Calculated properties

compound	case	method	remark	net number of Ir atoms deposited per unit area per cycle at 100 °C [atoms/nm²]
thermal ALD of Ir on Ir(211) from Ir(acac)(CO)2, then H2O	doses: 10 Pa for 2 s then 100 Pa for 10 s, with 5 s purges, acac: acetylacetonate	a mean-field microkinetic model on optB88-vdW//rev-vdW-DF2 (worse than guessing on published processes)	this model missed its lab check; every site acts as a step edge in the model; the precursor already loosens a ligand as it lands; the model has no sink for the precursor's carbon, so any that stays limits growth; no growth of Ir, with solid C favoured; that may be false, as this functional puts deposition too far uphill	0.00